Computed values

* SrCa2GeS4 [Cm]: r2SCAN+rVV10 magnetic moment per atom 0.00 μB/atom